Calculated properties

We ran r2SCAN+rVV10 on tetragonal (P42/nmc) Hf0.5Zr0.5O2 with La on 3.12% of the cation sites and H on 1.56% of the anion sites (stress-free, one quasi-random Zr16Hf15LaO63H cell) (remark: this method missed its lab check) and found that its energy relative to the polar Pca21 phase is 54.8 meV per formula unit.

When monoclinic (P21/c) HfO2 with Ba on 3.12% of the cation sites and Ta on 6.25% of the cation sites (stress-free, one quasi-random Hf29Ta2BaO64 cell) is calculated with GGA-PBEsol (remark: not checked against measurements), the energy relative to the polar Pca21 phase is -51.4 meV per formula unit.